(11-20) SrCuGe surface (P-6m2), 12.5 Å film
functional: TM
remark: doubtful
electronic density of states near the Fermi level (within about 0.2 eV): 0.525 states/eV per atom

(110) Mg2Sc3Ni2 surface (Cmmm), 10.8 Å film
functional: DFT-r2SCAN
electronic density of states near the Fermi level (within about 0.2 eV): 0.829 states/eV per atom
spin polarization near E_F: 15.77 %
maximum spin magnetic moment on a single atom: 0.618 μB

(001) CeSb surface (Fm-3m), 9.4 Å film
functional: DFT-HSE06
electronic density of states near the Fermi level (within about 0.2 eV): 0.061 states/eV per atom
spin polarization near E_F: 27.65 %
maximum spin magnetic moment on a single atom: 0.994 μB

Sc2SnN (P63/mmc)
functional: DFT-PBEsol
electronic density of states near the Fermi level (within about 0.2 eV): 0.306 states/eV per atom

(101) Pt4Ag surface (I4/m), 9.9 Å film
functional: DFT-PBEsol
electronic density of states near the Fermi level (within about 0.2 eV): 1.551 states/eV per atom

Mg4In5Ga, (001) film, about 14 Å thick (on the ordered crystal's own axes), with Al for the outermost In
functional: DFT (LDA)
electronic density of states near the Fermi level (within about 0.2 eV): 0.407 states/eV per atom

(110) MnRhNiGa surface (F-43m), 4.2 Å film
functional: DFT-HSE06
electronic density of states near the Fermi level (within about 0.2 eV): 0.316 states/eV per atom
spin polarization near E_F: 12.88 %
maximum spin magnetic moment on a single atom: 4.359 μB

Ir2NiCu2Al5 (Amm2)
functional: DFT-HSE06
electronic density of states near the Fermi level (within about 0.2 eV): 0.189 states/eV per atom

(100) Ba2SnBi2 surface (P4/mbm), 21.0 Å film
functional: DFT (LDA)
remark: doubtful
electronic density of states near the Fermi level (within about 0.2 eV): 0.486 states/eV per atom

AuSn (Pnma)
functional: WC
electronic density of states near the Fermi level (within about 0.2 eV): 0.442 states/eV per atom

Hf2Ni2Ga, (101) film, about 12 Å thick (on the ordered crystal's own axes), with Pt for the outermost Ni
functional: DFT-HSE06
electronic density of states near the Fermi level (within about 0.2 eV): 0.475 states/eV per atom

Au2Ag2SnBi (I4mm)
functional: SG4
electronic density of states near the Fermi level (within about 0.2 eV): 0.336 states/eV per atom

CrCoPt2 (I4/mmm)
functional: optPBE-vdW
remark: not the ground state
electronic density of states near the Fermi level (within about 0.2 eV): 1.070 states/eV per atom
avg. Fermi velocity v_F: 2.596 10⁵ m/s
spin polarization near E_F: 29.06 %
maximum spin magnetic moment on a single atom: 1.825 μB

(100) Sr3PdCu surface (P21/m), 14.1 Å film
functional: DFT-r2SCAN
electronic density of states near the Fermi level (within about 0.2 eV): 0.487 states/eV per atom

In2Au2Sn (P21/m)
functional: DFT (LDA)
electronic density of states near the Fermi level (within about 0.2 eV): 0.336 states/eV per atom

(10-10) Pt5Ni surface (P-62m), 8.1 Å film
functional: DFT-r2SCAN
electronic density of states near the Fermi level (within about 0.2 eV): 0.970 states/eV per atom
spin polarization near E_F: -51.74 %
maximum spin magnetic moment on a single atom: 1.201 μB

(11-20) CoPdSi4 surface (R-3m), 7.7 Å film
functional: DFT-r2SCAN
electronic density of states near the Fermi level (within about 0.2 eV): 0.375 states/eV per atom

(001) Au8AgIn2 surface (Immm), 17.7 Å film
functional: WC
electronic density of states near the Fermi level (within about 0.2 eV): 0.324 states/eV per atom

(10-11) Y4RuIr2 surface (R-3m), 8.1 Å film
functional: DFT-r2SCAN
electronic density of states near the Fermi level (within about 0.2 eV): 0.573 states/eV per atom

(110) Ti4MoIr5 surface (P4/mmm), 6.1 Å film
functional: DFT-PBEsol
electronic density of states near the Fermi level (within about 0.2 eV): 0.995 states/eV per atom

Ti3ZnN (P63/mmc)
functional: DFT-r2SCAN
electronic density of states near the Fermi level (within about 0.2 eV): 0.366 states/eV per atom

(111) Co3Ni surface (Pm-3m), 8.0 Å film
functional: mBEEF
electronic density of states near the Fermi level (within about 0.2 eV): 0.842 states/eV per atom
maximum spin magnetic moment on a single atom: 1.902 μB

(10-10) U2Co3Si surface (P63/mmc), 13.1 Å film
functional: optPBE-vdW
electronic density of states near the Fermi level (within about 0.2 eV): 1.657 states/eV per atom
spin polarization near E_F: 10.06 %
maximum spin magnetic moment on a single atom: 1.555 μB

AgIn, (100) film, about 13 Å thick (on the ordered crystal's own axes), with Bi for the outermost In
functional: HSE12s
electronic density of states near the Fermi level (within about 0.2 eV): 0.283 states/eV per atom

(100) VGa3 surface (I4/mmm), 9.2 Å film
functional: DFT-PBEsol
electronic density of states near the Fermi level (within about 0.2 eV): 0.652 states/eV per atom

Al2C (P63/mmc), (11-20) surface, 9.3 Å film
functional: DFT-PBEsol
electronic density of states near the Fermi level (within about 0.2 eV): 0.089 states/eV per atom

HgSnBi2 (R-3m), (11-20) surface, 6.6 Å film
functional: optB86b-vdW
remark: doubtful
electronic density of states near the Fermi level (within about 0.2 eV): 0.496 states/eV per atom

V4Mo, thin film exposing the (0001) face, about 9 Å thick ({111} on the underlying cubic axes), with Ta for the outermost V
functional: vdW-DF3-opt1
electronic density of states near the Fermi level (within about 0.2 eV): 1.544 states/eV per atom

(100) PdZn8 surface (I4/mmm), 8.1 Å film
functional: HISS
remark: doubtful
electronic density of states near the Fermi level (within about 0.2 eV): 0.304 states/eV per atom

Zr2NbAu (P4/mmm), (110) surface, 9.7 Å film
functional: SCAN+rVV10
electronic density of states near the Fermi level (within about 0.2 eV): 1.133 states/eV per atom

TiNbNi (Ima2)
functional: r²SCAN+rVV10
electronic density of states near the Fermi level (within about 0.2 eV): 1.012 states/eV per atom

ZrSi2 (Cmcm), (100) surface, 3.7 Å film
functional: SCAN+rVV10
remark: doubtful
electronic density of states near the Fermi level (within about 0.2 eV): 0.717 states/eV per atom